Computed values

* AlH(N(CH3)3)* on Pt(111): rev-vdW-DF2 (remark: a pose with a barely broken bond is lower; some starts fell apart, so it may be short-lived) d_min(Al–Pt), adsorbate Al to surface Pt 2.46 Å, adsorbate Al–N bond length 2.07 Å, longest C-N bond length in the adsorbate 1.49 Å, adsorbate Al–H bond length 1.61 Å